Computed values

At the PET-OMat-S (machine-learned potential) level, TaV₂Mo₅ (space group I4/mmm) shows a modulus of rigidity (Hill average) of 75.04 GPa, a Young's modulus (Voigt–Reuss–Hill average) of 202.8 GPa, an elastic constant C11 of 365.4 GPa, an elastic constant C12 of 156.0 GPa, an elastic constant C13 of 157.6 GPa and an elastic constant C33 of 368.8 GPa.